Simulation summary

crystal; symmetry; system; functional; remark; surface energy σ [J/m^2]
AgInCr4S8; F-43m; (111) surface; DFT-r2SCAN; may be polar; 0.88